Crystal  Case  Functional  Remark  Segregation energy from its most stable site in bulk Cu (negative if bound) (most stable site) [eV]
S solute at the Σ13(320)[001] symmetric tilt grain boundary of fcc Cu  1.45 solute atoms per nm²  r2SCAN  this method missed its lab check  -0.88